formula  symmetry  method  remark  energy of mixing from MoNi2Si3 and WNi2Si3 in the Pmc21 structure [meV/atom]
MoWNi4Si6  Pm  LAK  doubtful: it includes the strain energy of another functional's geometry  -0.182